TaWS3Te (P3m1) was studied in HSE06+D3(BJ) (remark: without LO-TO splitting), where its highest Γ-point phonon frequency equals 415 cm-1.
CdZn2SeTe2 (P3m1) was studied in PET-OMat-S+D3(BJ) (machine-learned potential) (remark: without LO-TO splitting), where its highest Γ-point phonon frequency equals 198 cm-1.
InAl2PAs2 (I-4m2) (at 2 gigapascals) was studied in r2SCAN meta-GGA (remark: without LO-TO splitting), where its highest Γ-point phonon frequency equals 416 cm-1.
RuCuZnSn (F-43m) was studied in HSEsol (remark: doubtful: differences from other cells or methods may come from unequal k-meshes, smearings or other settings; without LO-TO splitting), where its highest Γ-point phonon frequency equals 198 cm-1.
Within GGA-PBEsol, MnFe2Ni (I4/mmm) (+2% biaxial strain in the (001) plane, other dimensions held) (remark: doubtful; without LO-TO splitting) is found to have a highest Γ-point phonon frequency of 254 cm-1.
Within PET-MAD-S 1.6 (machine-learned potential), SrLa2Hg3 (P4/mmm) (+4.5% shear strain between [100] and [001]) (remark: without LO-TO splitting) is found to have a highest Γ-point phonon frequency of 115 cm-1.
Within MACE-MPA-0 (machine-learned potential), Cd3ZnSe3Te (Cm) (remark: without LO-TO splitting) is found to have a highest Γ-point phonon frequency of 175 cm-1.
Within r2SCAN meta-GGA, Pd2Cd3 (P-3m1) (remark: without LO-TO splitting) is found to have a highest Γ-point phonon frequency of 178 cm-1.
Within GGA-PBEsol, stannite Ag2CdSnSe4 (remark: without LO-TO splitting) is found to have a highest Γ-point phonon frequency of 221 cm-1.
SrSnWO6 (P312) was studied in HSE06 hybrid DFT (remark: without LO-TO splitting), where its highest Γ-point phonon frequency equals 803 cm-1.
Within r2SCAN meta-GGA, Co4Ti3Fe (Im-3m) (remark: without LO-TO splitting) is found to have a highest Γ-point phonon frequency of 315 cm-1.
Within HSE06 hybrid DFT, Sr2Au (Pnnm) (+2.4% biaxial strain in the (010) plane) (remark: without LO-TO splitting) is found to have a highest Γ-point phonon frequency of 124 cm-1.
Within GGA-PBEsol, Ta3Nb4 (I4/mmm) (remark: without LO-TO splitting) is found to have a highest Γ-point phonon frequency of 208 cm-1.
Within r2SCAN meta-GGA, Co2NiSi3P6 (C2) (remark: without LO-TO splitting) is found to have a highest Γ-point phonon frequency of 525 cm-1.
HfZr2 (P6/mmm) was studied in DFT-LDA (remark: without LO-TO splitting), where its highest Γ-point phonon frequency equals 168 cm-1.
Within GGA-PBEsol, hexagonal YSi2 (remark: without LO-TO splitting) is found to have a highest Γ-point phonon frequency of 418 cm-1.
Mg2Cd3S3Te2 (R3m) was studied in HSE06 hybrid DFT (remark: without LO-TO splitting), where its highest Γ-point phonon frequency equals 369 cm-1.
Within r2SCAN meta-GGA, WO3 (P-42_1m) (+1.5% equibiaxial strain in (001)) (remark: without LO-TO splitting) is found to have a highest Γ-point phonon frequency of 1048 cm-1.
Within HSE06 hybrid DFT, ordered Sn0.25Ge0.375Si0.375 (Cmm2) (remark: without LO-TO splitting) is found to have a highest Γ-point phonon frequency of 440 cm-1.
TaNbAsSb (Pc) was studied in r2SCAN meta-GGA (remark: without LO-TO splitting), where its highest Γ-point phonon frequency equals 283 cm-1.
Within SevenNet-l3i5 (machine-learned potential), TiCuAl4 (Amm2) (remark: without LO-TO splitting) is found to have a highest Γ-point phonon frequency of 331 cm-1.
NbTiN (P31m) was studied in MACE-MPA-0 (machine-learned potential) (remark: without LO-TO splitting), where its highest Γ-point phonon frequency equals 560 cm-1.
α-SrSiO3 (C2/c) (+1.6% biaxial strain in the (100) plane) was studied in HSE06 hybrid DFT (remark: without LO-TO splitting), where its highest Γ-point phonon frequency equals 1143 cm-1.
HfSi2GeO8 (Cmm2) was studied in SevenNet-l3i5 (machine-learned potential) (remark: without LO-TO splitting), where its highest Γ-point phonon frequency equals 862 cm-1.